Calculated properties

[r2SCAN] Nb3GaSi5 (P3121), (11-22) surface: specific surface energy = 2.3 J/m2
[r2SCAN] Sr2Ni9B6 (R-3c): calculated electronic band gap = 0.0 eV
[r2SCAN] tetragonal Ta2Co5Ir (No. 123): maximum local magnetic moment = 1.39 μ_B, Js = 0.43 T, modulus of the electron spin polarization P(EF) = 79 %, energy of the lowest non-ferromagnetic order relative to the ferromagnetic state = 10.9 meV per magnetic atom
[r2SCAN] rhombohedral Pd3Te2Se6 (No. 148): compression modulus = 59 GPa
[r2SCAN] (010)-oriented orthorhombic SrNb2Se4 surface (No. 19): specific surface energy = 0.8 J/m2
[r²SCANh] rhombohedral RuCd2H6 (No. 148): volume = 9 A^3/atom
[HSE06] orthorhombic Li5BiMgSn5O16 (No. 20): calculated electronic band gap = 3.6 eV
[r²SCAN+rVV10] tetragonal BaLa4As2Se2S (No. 139): γ (most stable face and termination) = 0.52 J/m2